Simulation summary

When an O atom (bonded to 1 In, 1 Ga and 1 Zn at 1.83 to 2.09 Å) in amorphous InGaZnO4 of low density (4.75 g/cm³) (defect-free, quenched sample 3) is calculated with HSE06 on r²SCAN geometries (remark: such values missed their lab check; a learned potential made the glass), the ¹⁷O quadrupole coupling C_Q (eQV_zz/h) is 4.57 MHz.